crystal; symmetry; system; theory; result
cubic perovskite BaSnO₃; -; -; DD-r2SCANH with spin-orbit coupling; smallest vertical gap relative to the band gap Eg, both from DD-r2SCANH 0.38 eV
InAs, doped with 10^19.38 cm⁻³ Zn, grown at 900 °C with anion share 0.66 and 10^−1 bar of hydrogen, annealed at 450 °C; -; -; r2SCAN; "log10 of the hole concentration in cm⁻³ 19.38; compensating charge density (log10 of the value in cm⁻³) 15.23; log10 concentration at the solubility limit (at./cm³) 20.70; μ − μ_sat -0.576 eV"
KBrF₆; R3̄m; -; r2SCAN; net spin moment 0.0 Bohr magnetons per atom
(105)-oriented Li₂Ce₄N₄S₃ surface; I4/mmm; -; r2SCAN+rVV10; specific surface energy 1.0 J/m2
ScCuSn; Pnma; -; PBEsol; ΔEf -0.5 eV atom⁻¹
La₂Ti₂Ge₂H₃; I4/mmm; -; r2SCAN+rVV10; net spin moment 0.0 Bohr magnetons per atom
Na₄Pd₉Pb₃; Pm3̄m; -; r2SCAN+rVV10; "D_calc 10.06 g/cc; crystal binding energy relative to isolated atoms 3.56 eV atom⁻¹; density of states at the Fermi energy 0.377 per eV per atom"
Rb₂H₂TeO₅; P1̄; -; r2SCAN; volume 15 Å³/atom
Ir₂Si; Fm3̄m; -; PBE; ΔEf -0.5 eV atom⁻¹
LaNiH₄; Cmcm; -; r2SCAN; ΔEf -0.5 eV atom⁻¹
KY2CuS4; Cmcm; (131) surface; r2SCAN+rVV10; specific surface energy 0.8 J/m2
CaMgF₄; I4₁/a; -; r2SCAN; volume 12 Å³/atom